In-Zn-O in the amorphous phase (In:Zn at. ratio 2:1), O atom (bonded to 4 In; 3.58 Å from the defect) at an O vacancy with one H 2.5 Å away (charge -1; as H on metal; the missing O was bonded to 4 In; the metals nearest to the vacant site are In at 1.6 Å, In at 1.9 Å, In at 2.4 Å, In at 2.6 Å and Zn at 3.6 Å) by HSE06 on r2SCAN geometries (remark: such values missed their lab check; a learned potential made the glass; it may ionize in a larger cell; metals trap two of the electrons, and in HSE06 such forms are almost never as stable as charge +1) -> ¹⁷O quadrupole coupling constant (C_Q) -2.93 MHz
In-Ga-O in the amorphous phase (In:Ga at. ratio 2:1), O atom (bonded to 4 In; 3.77 Å from the defect) (the higher in coupling of 2 such) at an O vacancy with one H 4.3 Å away (charge -1; as H on metal; the missing O was bonded to 2 In and 1 Ga; the metals nearest to the vacant site are In at 1.8 Å, In at 2.0 Å, In at 2.2 Å, In at 2.3 Å and In at 3.8 Å) by LAK on r2SCAN geometries (remark: such values missed their lab check; a learned potential made the glass; it may ionize in a larger cell; metals trap two of the electrons, and in HSE06 such forms are almost never as stable as charge +1) -> ¹⁷O quadrupole coupling constant (C_Q) 1.50 MHz